compound & space group & method & result \\
\hline
C10H10Br2Cu2N2 & P-1 & r2SCAN+rVV10 & elastic stiffness C45 -1.0 GPa; elastic stiffness C46 -3.5 GPa; elastic stiffness C56 2.7 GPa \\
Ag2Au3Sb & Cmmm & DFT (r2SCAN) & elastic stiffness C11 135 GPa; elastic stiffness C12 94.6 GPa; elastic stiffness C13 108 GPa; elastic stiffness C22 123 GPa; elastic stiffness C23 100 GPa; elastic stiffness C33 134 GPa \\
AgCuF3 & C2/m & DFT (r2SCAN) & elastic stiffness C46 0.4 GPa \\
Tl2BiP2S7 & C2/c & r2SCAN+rVV10 & elastic stiffness C46 1.2 GPa \\
ScZr2Sb2 & P4/mbm & DFT (r2SCAN) & elastic stiffness C11 157 GPa; elastic stiffness C12 74.9 GPa; elastic stiffness C13 66.4 GPa; elastic stiffness C33 172 GPa; elastic stiffness C44 77.4 GPa; elastic stiffness C66 63.1 GPa \\
BiN3S4Cl4 & P-1 & r2SCAN+rVV10 & elastic stiffness C44 5.4 GPa; elastic stiffness C55 10.4 GPa; elastic stiffness C66 3.4 GPa; elastic stiffness C14 -0.4 GPa; elastic stiffness C15 -2.7 GPa; elastic stiffness C16 1.9 GPa \\
MgIr3In2 & P4/mmm & DFT (r2SCAN) & elastic stiffness C11 267 GPa; elastic stiffness C12 145 GPa; elastic stiffness C13 144 GPa; elastic stiffness C33 280 GPa; elastic stiffness C44 109 GPa; elastic stiffness C66 111 GPa \\
Ag2ZrTe3 & C2/m & r2SCAN+rVV10 & elastic stiffness C44 20.0 GPa; elastic stiffness C55 21.0 GPa; elastic stiffness C66 8.7 GPa; elastic stiffness C15 5.1 GPa; elastic stiffness C25 7.6 GPa; elastic stiffness C35 7.3 GPa \\
Ag2SeO3 & P21/c & DFT (r2SCAN) & elastic stiffness C11 65.4 GPa; elastic stiffness C12 42.1 GPa; elastic stiffness C13 36.9 GPa; elastic stiffness C22 58.6 GPa; elastic stiffness C23 43.1 GPa; elastic stiffness C33 48.3 GPa \\
Mn3Pd3Au2 & Cmmm & DFT (r2SCAN) & elastic stiffness C11 197 GPa; elastic stiffness C12 127 GPa; elastic stiffness C13 115 GPa; elastic stiffness C22 198 GPa; elastic stiffness C23 114 GPa; elastic stiffness C33 188 GPa \\
CoNi3 & Pmmn & DFT (r2SCAN) & elastic stiffness C11 405 GPa; elastic stiffness C12 124 GPa; elastic stiffness C13 134 GPa; elastic stiffness C22 377 GPa; elastic stiffness C23 176 GPa; elastic stiffness C33 353 GPa \\
Mg2In2Bi3 & P-1 & r2SCAN+rVV10 & elastic stiffness C44 16.3 GPa; elastic stiffness C55 18.9 GPa; elastic stiffness C66 14.2 GPa; elastic stiffness C14 -2.9 GPa; elastic stiffness C15 -1.4 GPa; elastic stiffness C16 4.5 GPa \\